Computed values

Ca₃In [No. 225] was studied in CHGNet 0.3.0 (machine-learned potential) (remark: without LO-TO splitting), where its maximum zone-center phonon frequency (no LO-TO splitting) equals 156 cm⁻¹.
Within rev-vdW-DF2, Sc₂Ge₂Te₅ [No. 164] ((0001) plane strained biaxially by +1%) is found to have a harmonic mean of the directional hole effective masses of 0.745 m₀, a strain-induced change in total energy of 1.375 meV/atom and a ⟨σ∥⟩ (tension positive) of 0.799 GPa.
Within vdW-DF-cx, Pb₄Sb₂S₅Te₂ [No. 166] (under uniaxial strain of -2.4% in the [11̄00] direction) (remark: doubtful: the gap is so narrow that the bands may be inverted) is found to have a harmonic mean of the directional hole effective masses of 0.098 m₀.
CdSnBr₄ [No. 129] was studied in rVV10, where its theoretical min. direct gap equals 0.523 eV.
Within r2SCAN, Ba3HfTi2O9 [Amm2] is found to have a lattice parameter along the a axis of 12.05 angstrom, a b-axis lattice constant of 5.800 angstrom, a cell parameter along the c axis of 5.830 angstrom, a D_calc of 6.769 g/cm3 and an avg. NN distance rNN of 2.108 angstrom.
Within PBEsol, H₂CdGeO₄ [No. 6] is found to have a V/N of 8.9 Å3/atom.
Within PET-MAD-S 1.6 (machine-learned potential), ZnAg3 [Cmmm] is found to have a formation energy per atom of -0.01 eV per atom.
Within non-SCC DFTB (tight binding), orthorhombic tridymite (SiO2) [C2221] (+2% uniaxial strain along [010]) is found to have a strain-induced change in total energy of 1.401 meV/atom and a uniaxial tensile stress (negative in compression) of 1.710 GPa.
Within PBE+U, Zn₄CrAlO₇ [No. 194] is found to have a largest atomic spin magnetic moment of 3.030 Bohr magnetons.
Ge₂Al₂Te₅ [No. 164] ((0001) plane strained biaxially by -2.4%) was studied in rev-vdW-DF2 (remark: doubtful), where its D(E) averaged from about 0.2 eV below to about 0.2 eV above EF equals 0.146 states/eV per atom.
Within HSEsol, ordered ZnSe₀.₂₅S₀.₇₅ [No. 215] is found to have a theoretical min. direct gap of 2.976 eV.
ordered Zr₀.₅Ti₀.₅N [No. 187] (relaxed from P3m1) was studied in PBE (remark: doubtful), where its Fermi velocity averaged over the Fermi surface equals 4.100 10⁵ m/s.
TaNb₂B₂ [No. 127] was studied in PBE, where its V/N equals 12.7 Å3/atom.
NaCl-type BaSe (+2.4% biaxial strain in (001), no Poisson relaxation) was studied in MACE-MPA-0 (machine-learned potential), where its lowest Γ-point phonon frequency excluding acoustic modes (imaginary reported as negative) equals 84.48 cm⁻¹.
ordered ZnSe₀.₅Te₀.₅ [No. 156] was studied in PET-OMat-S (machine-learned potential) (remark: without LO-TO splitting), where its maximum zone-center phonon frequency (no LO-TO splitting) equals 196 cm⁻¹.
WMo3S8 [P-6m2] was studied in r2SCAN, where its theoretical band-gap energy equals 0.98 eV.